| compound | symmetry | method | volume [Å³/atom] |
|---|---|---|---|
| C2CoO6Pb | R-3m | DFT (r2SCAN) | 11.6 |
| Tl2BiSbO8 | Immm | MS1 | 14.1 |